DFT results

When a pair made of interstitial carbon and a substitutional tellurium dopant in diamond cubic Si [Fd-3m, cubic] (charge +2, atom: C with 4 Si at 1.80 to 1.95 Å, part of the defect) is calculated with PBEsol ΔSCF on r²SCAN geometries (remark: such values missed their lab check; one k-point can split like atoms by about 0.3 eV), the C 1s core-level binding energy shift relative to substitutional C on the Si site in charge state 0 is -0.44 eV.
When the aqueous oxidation of the Ge-H bond of Ge(GeH3)3-H (a cluster model of germanium) by H2O2 (3 further explicit waters, etchant at 1 mol/L, one-step oxidation) is calculated with LC-ωPBE-D3(BJ)/SMD//B3LYP-D4 (remark: this method missed its lab check; B3LYP-D4 and ωB97M-V disagree, so the saddle may be misplaced; ωB97M-V's barriers for Ge and SiGe are far above those from measured etch rates), the effective activation Gibbs energy at 25 °C (maximum rise above the lowest preceding minimum, reactants included) is 173.3 kJ/mol and the log10(k_Eyring/s⁻¹) per bond at 25 °C with 1 mol/L etchant is -17.6.
We ran ωB97M-V//ωB97X-D3(BJ) on the gas-phase dissociative electron attachment e⁻ + SbMe2(NHMe) → SbMe(NHMe)⁻ + CH3 (remark: not checked against measurements) and found that its thermochemical onset at 0 K is 1.58 eV.
When wurtzite Al0.83Sc0.17N with Y on 2.08% of the cation sites (stress-free, one quasi-random Al39Sc8YN48 cell) is calculated with DFT-PBEsol (remark: not checked against measurements), the unit-cell dimension a is 3.199 Å and the c-axis lattice constant is 5.020 Å.
When pyrite-type SiP2 [Pa-3] (r2SCAN structure) is calculated with PBEsol + Boltzmann transport with a constant relaxation time (remark: the same calculation in r2SCAN missed its lab check on Hall coefficients for a constant mean free path; the mean Hall coefficient's sign depends on the scattering that is assumed), the ordinary low-field Hall coefficient R_H at 295 K (negative for electrons) is -3.79 ×10⁻¹⁰ m³/C.
When an excess oxygen atom in a-Ta4N5 (single cell, lowest-energy site, Ta neighbors at 1.97, 2.15 and 2.20 Å, no ZPE) is calculated with PBEsol on rescaled r²SCAN geometries (remark: not checked against measurements; a most stable site has a host atom moved to another place, and a lower one may have been missed; a learned potential made the glass), the solution energy E_sol at the lowest-energy site (per atom, referenced to triplet O2 gas) is -4.38 eV.
When interstitial titanium in As2Se3 [C2/m, monoclinic] is calculated with DFT-HSE06 (remark: this charge state isn't settled), the nearest-neighbour distance d_NN of Ti (neighbour: Se), charge -2 is 2.33 Å.
When CH3C* + O* → CH2C* + OH* on Ir(111) is calculated with rev-vdW-DF2, the TS C···H distance (bond cleavage) is 1.36 Å, the TS H···O distance (bond formation) is 1.39 Å, the ν_imag of the transition state (magnitude, slab frozen) is 1474 1/cm, the transition-state net Bader charge of the adsorbate is -0.89 e and the change in forward activation energy on including zero-point energy is -0.15 eV.
We ran DFT-r2SCAN on a pair made of interstitial hydrogen and a substitutional aluminum impurity at the silicon site in 4H-SiC (4H polytype, charge 0, Cs symmetry, local vibrational mode: the 3rd highest of 4, mostly of atoms other than the defect's H and Al, in a phonon gap) and found that its fractional contribution to the mode kinetic energy from a C atom in the neighbourhood of the defect is 0.40, its kinetic energy distribution (KED) fraction for one carbon atom 1.94 Å from the defect's aluminum is 0.21, its higher of the kinetic energy distribution (KED) fractions for the 2 carbon atoms 1.90 Å from the defect's aluminum is 0.05 and its lower of the kinetic energy distribution (KED) fractions for the 2 carbon atoms 1.90 Å from the defect's aluminum is 0.04.
When an unsaturated bond on a Ge atom bonded to three other Ge atoms, close to the interface of SiO2 on Ge(001) (0.7 Å into the Ge from interface 1, total charge 0, reaction: Ge• + HF → Ge-F + H) is calculated with LC-ωPBE (remark: one path at one site in one model; the released atom ends up bonded, not free; an end point may not be fully relaxed; not checked against measurements), the energy of the initial state with respect to the neutral dangling bond plus free HF is -0.06 eV, the transition-state energy relative to the isolated neutral dangling bond and gas-phase HF is 1.84 eV, the final-state energy on the reaction path, measured from the unreacted neutral dangling bond and isolated HF is 0.34 eV and the reaction energy referenced to isolated reactants, with the products fully separated is 1.14 eV.
We ran ωB97M-V//ωB97X-D3(BJ) on the gas-phase silylation ScCp3 + SiH4 → Sc(SiH3)Cp2 + CpH and found that its ratio of the Eckart tunneling-corrected to the uncorrected rate constant for the highest TS at 100 °C is 2.2, its ratio of the Eckart tunneling-corrected to the uncorrected rate constant for the highest TS at 200 °C is 1.6, its ratio of the Eckart tunneling-corrected to the uncorrected rate constant for the highest TS at 300 °C is 1.4 and its ratio of the Eckart tunneling-corrected to the uncorrected rate constant for the highest TS at 400 °C is 1.3.
We ran rev-vdW-DF2 on R-stacked bilayer MoSe2 sliding from the AbA BcB to the AbA CaC configuration (under 1 GPa of vertical compressive stress, atomic planes lettered upward, capitals mark anions) (remark: not checked against measurements; sensitive to the choice of valence shells) and found that its activation energy for interlayer sliding is 24.30 meV per unit cell, its sliding barrier per area ΔE/A is 2.586 meV/Å² and its maximum interlayer shear stress is 687 MPa.
We ran r²SCAN+rVV10//rev-vdW-DF2 on the surface reaction N2H4(ads) → 2 NH2(ads) on Ru(0001) with 2.5 preadsorbed acetylacetonate ligands per nm² (1.59 nm² cell, acac: acetylacetonate) (remark: the same calculation in rev-vdW-DF2 missed its lab check on clean surfaces' barriers; the clean surface's cell may differ in width) and found that its TS energy shift, covered minus clean surface, gas-referenced is -0.11 eV.
We ran DFT-r2SCAN on a free-standing [001] nanowire (d = 0.59 nm) of Mo2N [I41/amd, tetragonal] (18-atom Mo12N6 repeat unit, axial transport at 300 K) (remark: not checked against measurements; gapped, so only thermal carriers conduct and the value is very unsure) and found that its Sharvin conductance is 0.0381 G₀, its ballistic conductance normalised to cross-sectional area is 0.0109 ×10¹⁵ S/m², its ballistic conductance per area normalized to the bulk value is 0.0127 and its bulk-normalized conductivity (CRTA, same τ as bulk) is 0.0051.
When a polar o-phase (Pca21) Hf0.5Zr0.5O2 (011) film with 8 layers of metal ions and vacuum on both sides (polar axis along [001], Hf and Zr ordered in alternate layers, 1×2 supercell, OH⁻ and H⁺ adsorbed on the positive and negative faces respectively, 3 of each per 75 Å²) is calculated with PBEsol on r²SCAN+rVV10 geometries (remark: not checked against measurements), the E_rel of the parent crystal (reference: bulk monoclinic P21/c) is 55.2 meV per cation.
When scandium-doped wurtzite AlN (4.17% of cation sites) (stress-free, single Al46Sc2N48 special quasirandom structure, lowest-barrier path found without constraints for polarization reversal in 48 formula units) is calculated with HSE06 on r²SCAN+rVV10 geometries (remark: not checked against measurements), the ferroelectric switching barrier is 84.6 meV per formula unit.
When KHg2 [Imma, orthorhombic] (relaxed using the r2SCAN functional, a the shortest axis and c the longest) is calculated with LAK, the G/A (ballistic) across (111) is 0.414 ×10¹⁵ S/m².
When the gas-phase dissociative ionization e⁻ + TiF3(OH) → TiF2(OH) + F⁺ + 2 e⁻ is calculated with r²SCAN-D4//ωB97X-D3(BJ) (remark: not checked against measurements), the thermochemical onset at 0 K is 23.55 eV.
When Al(CH3)F2 on Al-terminated RuAl(100) is calculated with detailed balance with unit sticking on r²SCAN+rVV10//rev-vdW-DF2 (remark: the same calculation in rev-vdW-DF2 missed its lab check on binding energies), the log10 of the rate constant for desorption in s⁻¹ at 200 °C is -10.4, the log10 of the rate constant for desorption in s⁻¹ at 300 °C is -5.5 and the log10 of the rate constant for desorption in s⁻¹ at 400 °C is -2.1.
When the gas-phase dissociation SiEt2Cl⁺ → SiEt2 + Cl⁺ is calculated with ωB97M-V//ωB97X-D3(BJ) (remark: not checked against measurements), the 0 K dissociation energy is 10.31 eV.
When the band of the C-C stretch of CH3 bonded to C (mixed with the rock of CH3 bonded to C; the lower in wavenumber of 2 such; one mode per cell) at the reacting site after the step Hf(NEtMe)4 → Hf(NEtMe)3* + NEtMe* on clean β-Si3N4(0001) surface (simulation cell of 1.5 nm²) is calculated with r²SCAN+rVV10 (remark: the product may have lower forms), the bond length averaged over the stretching bonds is 1.527 Å, the Cartesian force constant of the bonded pair projected onto the bond axis is 17.4 eV/Å² and the contribution of the assigned motion to the band is 23 %.
We ran DFT (LDA) on Ce-doped monoclinic Hf0.5Zr0.5O2 (P21/c) with 6.25% of cation sites substituted (+1% biaxial strain relative to the polar phase's (111) plane, lowest-energy orientation for this phase, one Hf15Zr15Ce2O64 SQS cell) (remark: not checked against measurements) and found that its tr(ε^S)/3 (static, relative) is 20.7, its ε_⊥ at constant strain (long axis ≈55°, twofold axis ≈55° to the film normal, normal within the obtuse monoclinic angle) is 21.7, its one third of the trace of the optical dielectric tensor is 5.50, its smallest principal component of the clamped static dielectric tensor is 18.5, its intermediate principal value of the clamped static dielectric tensor is 21.0 and its greatest principal value of the static relative permittivity tensor at zero strain change is 22.6.
When an N atom (bonded to H, and to 3 Si of the surface) of intact adsorbed NH on CoSi2(111) (bare, Si-Co-Si termination) (coverage 0.91 × 10¹⁴ cm⁻²) is calculated with RPBE ΔSCF on r²SCAN+rVV10 geometries (remark: not checked against measurements; a bond of the surface opens), the XPS chemical shift of N 1s vs. N bonded to 3 H in NH3(g) (adsorbate-free surface work function added) is -2.30 eV.
We ran r²SCAN+rVV10 on a lone rhodium adatom on Rh(100) (remark: the program warned about an electronic state) and found that its shortest distance to an Rh atom at the most stable adsorption site is 2.51 Å, its height above the topmost atom of the clean surface at the most stable adsorption site is 1.66 Å, its Bader charge at the most stable site is 0.00 e and its absolute Hirshfeld spin moment of the adatom at its most stable site is 0.93 μ_B.
When a substitutional antimony impurity at the aluminum site in zinc blende AlAs [F-43m, cubic] (neutral defects at 1e20 cm⁻³) is calculated with PBEsol (partly with r²SCAN force constants) + T-matrix and Boltzmann transport (remark: the same calculation in r2SCAN missed its lab check; from a small supercell, whose images affect the defect strongly), the lattice thermal conductivity κ_L at 300 K in the mass-only approximation for defect scattering is 34.5 W/(m·K) and the LTC at 300 K with the defect modelled solely by changes in interatomic force constants is 23.3 W/(m·K).
We ran ωB97M-V//ωB97X-D3(BJ) on the gas-phase dissociation Pt(O2CH)⁺ → Pt + O2CH⁺ (rearranged) (remark: not checked against measurements; a ground state's spin is unsure) and found that its 0 K dissociation energy is 2.01 eV.
When a C atom (bonded to 3 H and C) of intact adsorbed MeCHO on bare (100) face of TiN (coverage 0.86 × 10¹⁴ cm⁻²) is calculated with RPBE ΔSCF on r²SCAN+rVV10 geometries (remark: not checked against measurements; the hole is probably overscreened in this small cell), the core-level C 1s binding-energy shift (relative to C bonded to 3 H and C in gaseous MeCHO, after adding the adsorbate-free surface's work function) is -3.82 eV.
We ran scalar-relativistic MP2 on the rhodium–tantalum neutral-atom pair in isolation (lowest-energy state found, zero impact parameter, as a function of c.m. collision energy) (remark: not checked against measurements) and found that its minimum interatomic separation R_min in a collision at 300 eV is 0.937 Å and its minimum interatomic separation R_min in a collision at 3000 eV is 0.528 Å.
When interstitial C in monoclinic ZrO2 [P21/c] (charge +4, atom: O with 1 C at 1.29 Å and 3 Zr at 2.28 to 2.39 Å, 1.3 Å from the defect) is calculated with r²SCAN ΔSCF (remark: such values missed their lab check), the O 1s binding energy shift with respect to the corresponding site in the pristine bulk is 4.33 eV, the O 1s core-level binding energy shift relative to the average over O sites in the perfect crystal is 4.10 eV, the initial-state component of the oxygen 1s XPS chemical shift, referenced to the same crystallographic site in the defect-free host is 3.56 eV and the screening contribution to the O 1s binding-energy shift with respect to the corresponding site in the pristine crystal is 0.77 eV.
When the aqueous cleavage of the Si-Si bond of SiH2(OH)-SiH2PH2 (a cluster model of phosphorus-doped silicon) by F⁻ (3 further explicit waters, etchant at 1 mol/L, associative path) is calculated with DLPNO-CCSD(T)/CBS//B3LYP-D4 plus ωB97M-V/SMD solvation (remark: this method missed its lab check), the effective activation Gibbs energy at 25 °C (maximum rise above the lowest preceding minimum, reactants included) is 57.4 kJ/mol and the log10(k_Eyring/s⁻¹) per bond at 25 °C with 1 mol/L etchant is 2.7.
When the Br⁻ + SiFCl2⁺ ion-pair channel of gas-phase SiFCl2Br under electron impact is calculated with CCSD(T)//ωB97X-D3(BJ) (remark: not checked against measurements), the thermochemical onset at 0 K is 8.90 eV.
When the reaction SiH2Cl2(g) → SiHCl2* + H* (dissociative adsorption) at the two atoms of one dimer (bare Ge and bare Ge) on clean Si(001)-2×1 (2.36 nm² cell) is calculated with RPBE//r²SCAN+rVV10 (remark: r2SCAN+rVV10 missed its lab check on barriers), the forward reaction barrier from the adsorbed state is 0.66 eV, the transition-state energy relative to the separated reactants is 0.74 eV, the reverse barrier is 1.64 eV and the overall reaction barrier, maximum energy rise from any state to a subsequent state is 0.74 eV.